Computed values

* Mn₂CoO₆, technetium-for-manganese substitution in a sheet, 1 in every 8 substituted: r2SCAN+rVV10 ΔE_sub 1.80 eV
* MAX-phase Mo₂GaC, fluorine-for-carbon substitution, 1 in every 8 substituted: PET-MAD-S 1.6 (machine-learned potential) ΔE_sub 0.02 eV